Simulation summary

In experiments on Sm2Ti2O5S2 (I4/mmm), the band gap is 2.13 eV. We ran rVV10 on tetragonal Sm₂Ti₂O₅S₂ (I4/mmm) (remark: 4f levels left out) and found that its theoretical electronic band gap is 0.8 eV.
We ran PBE+D3 on monoclinic K₆Yb₃P₅S₂₀ (C2/c) and found that its theoretical electronic band gap is 0.0 eV.
When AgTaO3 (R3c) (on the r2SCAN structure) is calculated with G₀W₀@r2SCAN, plus r2SCAN's shift by spin-orbit coupling, the theoretical electronic band gap is 3.6 eV.
We ran G₀W₀@HSE06 on chalcopyrite manganese germanium diarsenide (geometry: r2SCAN) and found that its theoretical electronic band gap is 1.8 eV.